According to r²SCAN, GeSiSn in C2/m (biaxial ε∥ = -1.6%, (100) plane) has a lowest zone-centre optic mode frequency (negative when imaginary) of 58.76 cm^-1.
At the vdW-DF-cx level, Hf5ZrRh4Cu2 in I4/mmm (remark: doubtful: it includes the strain energy of another functional's geometry) shows a heat of formation of -0.60 eV atom⁻¹.
At the r²SCAN level, Nb in Im-3m (-1.5% uniaxial strain along [001]) shows a basal-plane resistivity scaling figure of merit (ρ0λ) of 3.994 10⁻¹⁶ Ω m², a ρ × λ parallel to the c axis of 3.903 10⁻¹⁶ Ω m², a ΔE vs. the undeformed cell of 2.109 meV/atom and a uniaxial tensile stress (negative in compression) of -2.222 GPa.
At the r²SCAN level, RhSi₂V₅ in P4̄m2 (in the unit cell of V₅RhGa₂) shows a mean nearest-neighbor separation of 2.424 Å and an average of the 12 shortest interatomic distances from the Si site of 2.652 Å.
At the HSE12s+SOC level, I2Br in C2 (+3% uniaxial strain along [010]) shows a calculated min. direct gap of 2.120 eV.
At the PET-MAD-S 1.6+D3(BJ) (machine-learned potential) level, S₂Sb in C2/m (remark: without LO-TO splitting) shows a highest optical phonon frequency at Γ of 491 cm^-1.
According to r²SCAN+D3(BJ), I₆LaNa₂Rb in R3 has a calculated min. direct gap of 3.583 eV.
According to PBEsol, LaCoO3 in R-3c has a density of states N(E) averaged over approximately EF ± 0.2 eV of 0.488 states/eV per atom.
According to WC, CoCu₅ in Cmmm (in the unit cell of PdCu₅) has a magnetic moment per atom of 0.23 μ_B/atom.
According to PET-OMAD-S (machine-learned potential), BaLi₂MgO₈V₂ in P3̄ has an arithmetic mean of the Voigt and Reuss shear moduli of 43.41 GPa, a VRH Young's modulus of 110.4 GPa, an elastic stiffness c11 of 145.4 GPa, an elastic stiffness c12 of 55.98 GPa, an elastic stiffness c13 of 47.91 GPa and an elastic stiffness c33 of 132.9 GPa.
At the r²SCAN+D3(BJ)-ATM level, S₄Se₄Sn₂WZr in P1̄ (remark: doubtful: the cell and its end members may not have kept one structure) shows a ZrWSn₂S₈–ZrWSn₂Se₈ mixing energy (C2/m endmembers as reference) of -1.163 meV/atom.
According to HSE06, ZrVNbN3 in P3m1 has a calculated electronic band gap of 0.00 eV.
According to r²SCAN, GeInTe₂ in R3̄m has a lowest zone-centre optic mode frequency (negative when imaginary) of 40.86 cm^-1.
At the LDA level, In2PBi in I-42d shows a lowest zone-centre optic mode frequency (negative when imaginary) of 35.36 cm^-1.
According to r²SCAN+rVV10, ordered In₀.₂Al₀.₈As₀.₄Sb₀.₆ in Cm has a calculated min. direct gap of 1.258 eV.
According to HSE06, Na2CuAsS4 in I-42m has a calculated min. direct gap of 2.082 eV.